Calculated properties

- 4H-silicon carbide, tantalum on the silicon site, 4H polytype, charge -1, spin 1, on the quasi-cubic site of Si, about C3v symmetry, nucleus: Si with 4 C at 1.88 to 1.90 Å, 4.54 Å from the atom with the most spin, mean of 3 alike: PBEsol on HSE06 geometries atomic spin population (Voronoi partitioning) 0.003 electrons
- hexagonal lanthanum oxide, vacancy-fluorine pair (V_O–F_O), charge -1, spin 1, on the O site with 6 La at a mean 2.73 Å and the O site with 4 La at a mean 2.39 Å, about Cs symmetry, nucleus: La with 6 O at 2.38 to 2.85 Å, 3.68 Å from the atom with the most spin: PBEsol on HSE06 geometries atomic spin population (Voronoi partitioning) 0.146 electrons
- diamond cubic silicon in Fd-3m, sodium-platinum pair (Na_i–Pt_Si), charge 0, spin 1/2, about C1 symmetry, nucleus: Pt with 4 Si at 2.32 to 2.38 Å and 1 Na at 2.67 Å, part of the defect and with the most spin: DD-PBE0 on HSE06 geometries (remark: the ground state is unsure) atomic spin population (Voronoi partitioning) 0.193 electrons
- alpha-germanium, oxygen-nitrogen pair (O_i–N_Ge), at the measured lattice, charge 0, spin 1/2, about C1 symmetry, nucleus: Ge with 4 Ge at 2.45 Å, 4.03 Å from the atom with the most spin, the higher in isotropic coupling's size of 2 such: DD-PBE0 on HSE06 geometries atomic spin population (Voronoi partitioning) 0.035 electrons
- monoclinic HfO2 in P21/c, Sc on Hf's site next to interstitial Cu, charge +1, spin 1/2, about C1 symmetry, nucleus: Cu with 4 O at 1.90 to 1.93 Å, 1 Sc at 2.51 Å and 1 Hf at 2.59 Å, part of the defect and with the most spin: DD-PBE0 on HSE06 geometries atomic spin population (Voronoi partitioning) 0.633 electrons
- β-silicon nitride in P63/m, palladium on the silicon site, charge 0, spin 1, about C1 symmetry, nucleus: Si with 4 N at 1.69 to 1.74 Å, 3.1 Å from the atom with the most spin: DD-PBE0 on HSE06 geometries (remark: the ground state is unsure) atomic spin population (Voronoi partitioning) 0.007 electrons
- HZO in Pc, cobalt on the hafnium site, polar orthorhombic phase, Hf and Zr in alternate (001) planes, charge -1, spin 2, about C1 symmetry, nucleus: Co with 6 O at 1.86 to 2.22 Å, part of the defect and with the most spin: hybrid DFT (HSE06) atomic spin population (Voronoi partitioning) 3.198 electrons, s-orbital spin population in the atom's PAW sphere 0.003 electrons, spin-up minus spin-down p occupation in the atom's PAW sphere 0.018 electrons, d-orbital spin population in the atom's PAW sphere 3.144 electrons
- α-quartz silica in P3221, lithium-aluminum pair (Li_i–Al_Si), charge +1, spin 1/2, about C1 symmetry, nucleus: Si with 4 O at 1.59 to 1.69 Å, 1.69 Å from the atom with the most spin: PBEsol on HSE06 geometries (remark: HSE06, which gave the structure, may spread the hole too far) atomic spin population (Voronoi partitioning) -0.009 electrons